| crystal | case | method | remark | IS energy vs. isolated neutral passivated site + H2S(g) [eV] | transition-state energy relative to the isolated neutral passivated site and gas-phase H2S [eV] |
|---|---|---|---|---|---|
| O3≡Si• dangling bond near the SiO2/Si0.75Ge0.25(001) interface, with the Si0.75Ge0.25 pseudomorphically strained to Si | 3.6 Å into the amorphous SiO2 from interface 2, total charge 0, reaction: Si-H + H2S → Si-SH + H2 | hybrid DFT (HSE06) | one path at one site in one model; not checked against measurements | 0.30 | 2.08 |